[r2SCAN on r2SCAN+rVV10 geometries] bare, unpassivated (0001) surface of the α polymorph of Al₂O₃, F atom (bonded to Cl, and to Al of the surface) of intact adsorbed ClF3, areal coverage of 0.73 per square nanometer (remark: at best metastable, as a reacted form is lower): ground-state Bader charge of F = -0.65 e